Simulation summary

| Compound | Space group | Case | Method | Result |
|---|---|---|---|---|
| LiYS2 | No. 166 | hole carriers | HSE06 with spin–orbit coupling | S (900 K, doping 1e+18 cm⁻³) 703 μV K⁻¹; S (900 K, doping 1e+19 cm⁻³) 505 μV K⁻¹; S (900 K, doping 1e+20 cm⁻³) 310 μV K⁻¹; S (900 K, doping 1e+21 cm⁻³) 147 μV K⁻¹ |
| Bi3FeO7 | No. 4 | - | r2SCAN+U | mean on-site interatomic force constant (IFC) for Bi 256 N/m; mean on-site interatomic force constant (IFC) for Fe 192 N/m; mean on-site interatomic force constant (IFC) for O 148 N/m |